Calculated properties

Calculations on orthorhombic Cs4AtCl3 [Cmmm] with r2SCAN+rVV10 yield a mean electron effective mass of 0.39 m_e. With r2SCAN+rVV10, we obtain for monoclinic MgH2Cl2 [C2/m] an energy above hull of 8 meV/atom, a cohesive energy of 3.15 eV/atom and a density of 1.72 g/cm³. With r2SCAN, we obtain for monoclinic Ti8BiSb2 [C2/m] a bulk modulus of 101 GPa. With r2SCAN+U, we obtain for orthorhombic BaHoFe2O5 [Pmma] a mean Bader basin volume (Ba) of 22.1 Å³, a mean Bader basin volume (Ho) of 12.7 Å³, a mean Bader basin volume (Fe) of 9.2 Å³ and a mean Bader basin volume (O) of 12.7 Å³.